Simulation summary

crystal & space group & method & density of states within about 0.2 eV of the Fermi level [states/eV per atom] \\
\hline
In$_{2}$S$_{2}$Te & Immm & r²SCAN & 0.212 \\